Computed values

crystal, space group, case, method, a_iso(¹⁷O) [MHz], anisotropic part b of the ¹⁷O hyperfine interaction (A∥ = a_iso + 2b) [MHz], e²qQ/h for ¹⁷O [MHz], N↑ − N↓ in the atom's Voronoi cell [electrons]
monoclinic HfO2, P2_1/c, "Ta–S defect pair (Ta_Hf–S_O), charge -1, spin 1, on the O site with 3 Hf at a mean 2.08 Å, about C1 symmetry, nucleus: O with 3 Hf at 2.12 to 2.24 Å and 1 Ta at 2.16 Å, 2.16 Å from the atom with the most spin", PBEsol on HSE06 geometries, 0.69, -2.69, -0.93, 0.082